GaAs (110) surface, otherwise clean, reaction C2H5* → H* + C2H4(g) (β-hydride elimination; the group's β H atom goes to a surface As atom that is bonded to its site) at two bonded surface atoms (Ga-C2H5 and bare As), surface cell area 1.35 nm² by r²SCAN+rVV10 → Bader net atomic charge on the reacting As atom, transition state -0.47 e, Bader net atomic charge on the reacting Ga atom, transition state 0.88 e, Bader net atomic charge on the reacting H atom, transition state -0.08 e
clean (110) surface of AlAs, reaction Bi (adatom) + As (top layer) → Bi (top layer) + As (adatom) (an adatom's exchange into the top layer), surface cell area 1.36 nm² by r²SCAN+rVV10 → Bader net atomic charge on the reacting As atom, transition state -0.93 e, Bader net atomic charge on the reacting Bi atom, transition state -0.77 e
clean (110) surface of AlAs, reaction PH3(g) → PH2* + H* (dissociative adsorption; PH2 goes to the Al atom and H to the As atom) at two bonded surface atoms (bare Al and bare As), surface cell area 1.36 nm² by r²SCAN+rVV10 → Bader net atomic charge on the reacting As atom, transition state -1.63 e, Bader net atomic charge on the reacting Al atom, transition state 2.10 e, Bader net atomic charge on the reacting P atom, transition state 0.51 e, Bader net atomic charge on the reacting H atom, transition state 0.03 e
clean (110) surface of In0.5Ga0.5As, reaction PH3(g) → PH2* + H* (dissociative adsorption; PH2 goes to the Ga atom and H to the As atom) at two bonded surface atoms (bare Ga and bare As), surface cell area 1.46 nm² by r²SCAN+rVV10 (remark: one random arrangement of the alloy) → Bader net atomic charge on the reacting As atom, transition state -0.64 e, Bader net atomic charge on the reacting Ga atom, transition state 0.74 e, Bader net atomic charge on the reacting P atom, transition state 0.80 e, Bader net atomic charge on the reacting H atom, transition state 0.02 e